{"compound": "individual Fe atom on an uncovered InP(110) substrate", "system": "including any reaction with the surface", "method": "rev-vdW-DF2", "remark": "the same calculation in r2SCAN+rVV10 missed its lab check; an atom lies within the surface; it reacts with the surface, and a lower structure may well be missing", "single-atom adsorption strength relative to the gas-phase atom (higher = more strongly bound) [eV]": 3.89}
{"compound": "single Nb atom adsorbed on the pristine β-Si₃N₄(0001) surface", "system": "unreacted with the surface", "method": "HSE06+D3(BJ)//r²SCAN+rVV10", "remark": "the same calculation in r2SCAN+rVV10 missed its lab check; rests on an intact structure that is metastable against reacting with the surface; the surface is metastable, as it has a lower form", "single-atom adsorption strength relative to the gas-phase atom (higher = more strongly bound) [eV]": 6.94}